According to vdW-DF2, a neutral Ga antisite on the Ag site in SnGa₆Ag in No. 123 (32-atom cell, from the pure elements) (remark: doubtful: it includes the strain energy of another functional's geometry) has a formation enthalpy of 0.0 eV.
At the HSE06 hybrid DFT level, Al₄GaBN₆ in No. 143 shows a calculated max. energy gap near E_F of 5.377 eV and a calculated occupied-unoccupied gap of 5.377 eV.
According to r2SCAN+SOC, Pd₃V₄Ti₂ in No. 42 (remark: doubtful: it includes the strain energy of another functional's geometry) has a formation energy per atom of -0.2 eV atom⁻¹.
At the DFT-LDA level, a Ga-on-Sn substitution in Sn₂TaS₄Se₂ in No. 164 (1 in 8) (remark: doubtful: it includes the strain energy of another functional's geometry) shows a substitution energy of -0.1 eV.
According to DFT (PBEsol), a neutral Nb antisite on the W site in MoWNb₂ in No. 123 (32-atom cell) has an average DOS within approximately ±0.4 eV of the Fermi level of 0.678 states/eV per atom.
At the HSEsol+SOC level, a neutral Sc-on-Zn antisite in ScPdZn4 in F-43m (24-atom cell) shows an average DOS within approximately ±0.4 eV of the Fermi level of 0.458 states/eV per atom.
According to HSE06 hybrid DFT, CdTlSbBr₆ in No. 149 has a volume per atom of 37 Å^3/atom.
At the TASK level, AgIr₃Sc₄ in No. 166 shows an average DOS within approximately ±0.4 eV of the Fermi level of 0.419 states/eV per atom.
At the r2SCAN+SOC level, Ru₆Mo in No. 12 shows a formation energy per atom of 0.1 eV atom⁻¹.
At the r2SCAN meta-GGA level, the (10-10) surface of Sc4RhPd2Ga in R-3m (5.3 Å film) shows an average nearest-neighbour interatomic distance of 2.653 Å, a film thickness (nucleus to nucleus) of 4.207 Å and a minimum atomic pair distance r_min of 2.529 Å.
According to r2SCAN meta-GGA, a Ge-on-Ga substitution in AlGa₂InAs₄ in No. 121 (1 in 10) has a lattice constant a of 5.797 Å, a lattice constant c of 11.57 Å, an average distance from the dopant site to its 4 nearest neighbors of 2.525 Å and a relative change in volume per atom of 0.838 %.
According to DFT (PBEsol), a neutral Co antisite on the Rh site in Ni₉Co₂Rh in No. 123 (48-atom cell) has an average DOS within approximately ±0.4 eV of the Fermi level of 1.425 states/eV per atom, a spin polarization P close to the Fermi level of -63.32 %, a total magnetic moment per cell of 41.44 Bohr magnetons and a largest atomic spin magnetic moment of 1.809 Bohr magnetons.
According to MS-B86bl, Pt₃Ca₄ in No. 166 has a volume per atom of 25 Å^3/atom.
According to r2SCAN+SOC, a neutral Zr vacancy in Zr3PtCu2Al3 in P31m (27-atom cell, from the pure elements) has a formation enthalpy of 3.9 eV.
According to r2SCAN meta-GGA, the (11-20) surface of La2CoNiO6 in R-3 (10.9 Å film) has an average nearest-neighbour interatomic distance of 1.980 Å, a film thickness (nucleus to nucleus) of 10.19 Å and a minimum atomic pair distance r_min of 1.789 Å.
According to HSE06 hybrid DFT, a (100) film of SrPdZnSn2 (about 9 Å thick (on the ordered crystal's own axes), with Ni for the outermost Pd) has a calculated energy gap of 0.0 eV.